{"compound": "BaWO₄-II", "system": "(010) slab, outermost layer half a layer of O, subsurface half a layer of O, O, O, BaW, half a layer of O and O, from the bulk band edges", "method": "DFT-HSE06", "electron affinity χ [eV]": 2.40}
{"compound": "K₄CdCl₆", "space_group": "R3̄c", "system": "(011̄2) slab, outermost layer Cl, subsurface K, from the bulk band edges", "method": "DFT-HSE06", "electron affinity χ [eV]": 2.84}
{"compound": "Lu₂O₂(O₂)", "space_group": "C2/m", "system": "(001) slab, outermost layer O, subsurface Lu, from the bulk band edges", "method": "DFT-r2SCAN", "electron affinity χ [eV]": 1.54}
{"compound": "beta-WO₃", "space_group": "Pbcn", "system": "(110) slab, outermost layer WO, subsurface 2 O, from the bulk band edges", "measured": "WO3 (P21/c): electron affinity = 6.4 eV", "method": "DFT-r2SCAN", "electron affinity χ [eV]": 6.73}